According to r2SCAN, Sc<sub>3</sub>Sn<sub>4</sub>B (space group #2) has an energy of formation of -0.51 eV per atom. At the r2SCAN level, ordered Ba<sub>0.375</sub>Sr<sub>1.625</sub>AlRuO<sub>6</sub> (space group #160) shows an energy of formation of -2.60 eV per atom. At the r²SCAN+rVV10 level, AgInO(AsO<sub>4</sub>) (space group #2) shows an energy of formation of -1.24 eV per atom. According to r2SCAN, MgCu<sub>2</sub>Ag (space group #143) has an energy of formation of -0.09 eV per atom. At the r2SCAN level, SrZn<sub>2</sub>MoN<sub>4</sub> (space group #122) shows an energy of formation of -0.43 eV per atom. According to r²SCAN+rVV10, Sb<sub>2</sub>SiS<sub>6</sub> (space group #163) has an energy of formation of -0.32 eV per atom. According to r2SCAN, calcium difluoride (space group #136) has an energy of formation of -4.16 eV per atom. When CaF2 (fluorite, Fm-3m) is measured, the formation enthalpy is -1219.6 kJ/mol (298 K). According to r2SCAN, tantalum molybdenum manganese carbide (TaMo2MnC2) (space group Pc) has an energy of formation of -0.21 eV per atom. At the r2SCAN level, calcium dicarbide (space group #136) shows an energy of formation of 0.02 eV per atom. In the lab, CaC2 (I4/mmm) shows a formation enthalpy of -62.7 kJ/mol, or -0.217 eV/atom (298 K). At the r2SCAN level, Mn4SiB (space group P3m1) shows an energy of formation of -0.06 eV per atom. At the r²SCAN+rVV10 level, phosphorus dioxide fluoride (space group #19) shows an energy of formation of -2.36 eV per atom. At the r2SCAN level, TcAs<sub>4</sub> (space group #9) shows an energy of formation of -0.19 eV per atom. At the r2SCAN level, Sc<sub>3</sub>O<sub>5</sub> (space group #2) shows an energy of formation of -3.50 eV per atom. At the r2SCAN level, Sc<sub>3</sub>Rh<sub>3</sub>SiP<sub>2</sub> (space group #189) shows an energy of formation of -1.39 eV per atom. According to r²SCAN+rVV10, Bi<sub>2</sub>HfS<sub>5</sub> (space group #62) (non-spin-polarized) has an energy of formation of -0.93 eV per atom. At the r2SCAN level, Y8Si (space group P-62m) shows an energy of formation of -0.17 eV per atom.